CH₃CH(CH₃)NC(CH₃)N adsorbed on the Al/Ni-terminated (110) surface of NiAl precovered with Al at 12.8 nm⁻², in-plane cell area 0.94 nm² by rev-vdW-DF2 (remark: the surface itself rearranges) -> shortest bond from adsorbate C to surface Al 2.40 Å, shortest bond from adsorbate N to surface Al 1.95 Å, longest C-C bond length within the adsorbate 1.53 Å, longest C-N bond length within the adsorbate 1.46 Å
outdiffusion of fluorine at the PtSi(011) surface with Si termination, lattice setting b < a < c, 1.3 × 10¹⁴ F atoms/cm², initial state the most stable site at depth ≤ 2.37 Å, final state the most stable surface site by BEEF-vdW + harmonic transition-state theory on rescaled rev-vdW-DF2 geometries and vibrations (remark: not checked against measurements; the saddle leads to a state with a displaced host atom) -> log10 of the rate constant in s⁻¹ (200 °C) 0.1, log10 of the rate constant in s⁻¹ (300 °C) 2.3, log10 of the rate constant in s⁻¹ (400 °C) 3.8
bare, unpassivated (001) surface of the monoclinic polymorph of HfO₂, O atom (bonded to C; 3.0 Å above the adsorbate-free surface's top heavy atom; one of 3 alike) of intact adsorbed Mo(CO)6, adsorption density 0.95 nm⁻² by PBEsol ΔSCF on r2SCAN+rVV10 geometries (remark: not checked against measurements; the surface is metastable, as it has a lower form; a bond of the surface opens) -> core-level O 1s binding-energy shift (relative to O bonded to C in gaseous hexacarbonylmolybdenum) -1.39 eV
formation of cyclo[C(CH₃)CH₂CH₂CH₂CH]* and H* from cyclo[C(CH₃)CH₂CH₂CH₂CH₂]* on the HfN(100) facet with Hf/N termination by rev-vdW-DF2 (remark: not checked against measurements) -> reaction energy (each species adsorbed separately) 0.24 eV